{"compound": "V₂CS", "space_group": "No. 194", "method": "PBEsol", "density of states within about 0.2 eV of the Fermi level [states/eV per atom]": 0.652, "shear modulus (Hill average) [GPa]": 123.9, "Young's modulus (Hill average) [GPa]": 312.9, "elastic constant C11 [GPa]": 365.2, "elastic constant C12 [GPa]": 107.1, "elastic constant C13 [GPa]": 171.9}